First-principles data

galena (lead monosulfide), Y-on-Pb substitution (Y_Pb) | DD-RSH-CAM | nearest-neighbor Y-S distance (charge state +1): 2.75 Å | Δr(Y) from the lattice site, q = +1: 0.01 Å
stibnite diantimony trisulfide in Pnma, Y-on-Sb substitution (Y_Sb), at the 4c position, 5 × S at ⟨d⟩ = 2.70 Å | r2SCAN+rVV10 | nearest-neighbor Y-S distance (charge state +2): 2.70 Å | Δr(Y) from the lattice site, q = +2: 0.89 Å | nearest-neighbor Y-S distance (charge state 0): 2.77 Å | Δr(Y) from the lattice site, q = 0: 0.45 Å | nearest-neighbor Y-S distance (charge state -2): 2.77 Å | Δr(Y) from the lattice site, q = -2: 0.42 Å